| compound | symmetry | functional | V/N [Å^3/atom] |
|---|---|---|---|
| monoclinic Mg2Hg4TeSSe4 | C2/m | r2SCAN+rVV10 | 22.9 |